Simulation summary

## IrNb5 (Cmmm, No. 65)
DFT-HSE06 results
V/N: 17.0 Å³/atom

## Au3HfNaTe4 (P-43m, No. 215)
MS1 results
directional harmonic mean hole mass ⟨1/mh*⟩⁻¹: 0.287 m_0